Pt$_3$In$_2$ (space group P6$_3$/mmc, no. 194), Hf$_{\mathrm{In}}$ defect (site 2 of 3), 1 out of 16
functional: DFT (r2SCAN)
density of states within about 0.4 eV of the Fermi level: 0.233 states/eV per atom

HfGa$_7$ (space group Fm$\bar{3}$m, no. 225)
functional: SG4
density of states within about 0.4 eV of the Fermi level: 0.465 states/eV per atom

K$_2$NbCl$_6$ (space group P4/mnc, no. 128)
functional: DFT (r2SCAN)
density of states within about 0.4 eV of the Fermi level: 0.808 states/eV per atom

InGa$_7$N$_7$As (space group Pm, no. 6)
functional: hybrid DFT (HSE06)
density of states within about 0.4 eV of the Fermi level: 0.042 states/eV per atom